Calculated properties

formula & space group & theory & shear modulus [GPa] & Young's modulus [GPa] \\
\hline
Re$_{3}$Os$_{4}$Pt & P$\bar{6}$m2, No. 187 & r²SCAN & 251 & 624 \\
Cu4CdZnO8 & P2/c & r²SCAN & 55 & 148 \\
Tl$_{2}$TiO$_{3}$ & Pnma, No. 62 & r2SCAN+rVV10 & 16 & 42 \\
BeSi2O5 & P2/c & r²SCAN & 59 & 142 \\